{"formula": "tetragonal Be2SSe", "sg": "I-42d, No. 122", "xc": "r2SCAN meta-GGA", "static εr": 7.3}
{"formula": "cubic Ba4Zr3PbO12", "sg": "Im-3m, No. 229", "xc": "vdW-DF-cx", "remark": "doubtful: it includes the strain energy of another functional's geometry", "formation energy [eV per atom]": -3.20}
{"formula": "rhombohedral Ga5N2AsSb2", "sg": "R3m, No. 160", "xc": "DFT (PBEsol)", "formation energy [eV per atom]": 0.09}
{"formula": "tetragonal CuAuZnGeS4", "sg": "I-4, No. 82", "xc": "HSE06 hybrid DFT", "volume per atom [Å^3/atom]": 20.1}
{"formula": "monoclinic Cu2Ga2SO3", "sg": "Cm, No. 8", "xc": "DFT-LDA", "volume per atom [Å^3/atom]": 11.7}
{"formula": "Ge4SSe2Te", "sg": "P2/m", "xc": "DFT (PBEsol)", "formation energy [eV per atom]": -0.18}
{"formula": "hexagonal Sb2Te", "sg": "P-3m1, No. 164", "case": "+0.75% biaxial strain in the (10-10) plane", "xc": "rVV10", "volume per atom [Å^3/atom]": 34.0}
{"formula": "MgGa2GeN4", "sg": "I-42m", "case": "-1% uniaxial strain along [001]", "xc": "r2SCAN meta-GGA", "lowest optical-branch frequency at the BZ center (negative for an imaginary mode) [cm^-1]": 208.2}
{"formula": "orthorhombic TiNbGe4", "sg": "F222, No. 22", "xc": "r2SCAN meta-GGA", "volume per atom [Å^3/atom]": 16.0}
{"formula": "LiScIrAs", "sg": "F-43m", "xc": "DFT-LDA", "DOS within ~0.2 eV of EF [states/eV per atom]": 0.094}
{"formula": "CsZnP", "sg": "P-6m2", "xc": "DFT (PBEsol)", "remark": "doubtful", "static εr": 12.7}
{"formula": "monoclinic Ag3PdNi", "sg": "P2/m, No. 10", "case": "at 8 GPa", "xc": "MACE-MPA-0 (machine-learned potential)", "remark": "without LO-TO splitting", "maximum zone-center phonon frequency (no LO-TO splitting) [cm^-1]": 232}
{"formula": "InAgSn8", "sg": "C222", "xc": "HSE06 hybrid DFT", "DOS within ~0.2 eV of EF [states/eV per atom]": 0.431}
{"formula": "monoclinic TiNb2N3", "sg": "Cm, No. 8", "xc": "DFT (PBEsol)", "formation energy [eV per atom]": -1.41}
{"formula": "tetragonal SrRu2Si2", "sg": "I4/mmm, No. 139", "xc": "HSE03", "volume per atom [Å^3/atom]": 18.3}
{"formula": "orthorhombic NbP (niobium monophosphide)", "sg": "Pnma, No. 62", "case": "on the lattice of WP", "xc": "DFT-LDA", "DOS within ~0.2 eV of EF [states/eV per atom]": 0.341}